With B3LYP-D4/C-PCM, we obtain for the 1st TS of Zr-O scission in ZrO₂ wet etching (etchant H₃PO₄, water solvent, cluster model Zr(OH)₃-OZr(OH)₃) (4 further explicit waters, etchant at 1 mol/L, a path on which the metal first binds the new group; at this point: Zr-O forms) a Zr-O distance (bond to the leaving group) of 2.191 Å, a magnitude of the imaginary frequency of 81 cm-1, a Zr-O distance (forming bond) of 2.950 Å and an angle between the forming bond and the bond to the leaving group of 70 degrees. With B3LYP-D4/C-PCM, we obtain for the second transition state of Zr-O bond breaking during aqueous etching of ZrO₂ with H₃PO₄ (modeled by the Zr(OH)₃-OZr(OH)₃ cluster) (1 further explicit water, etchant at 1 mol/L, a path on which the metal first binds the new group; at this point: H transfer) a Zr-O distance (bond to the leaving group) of 2.166 Å and a magnitude of the imaginary frequency of 705 cm-1.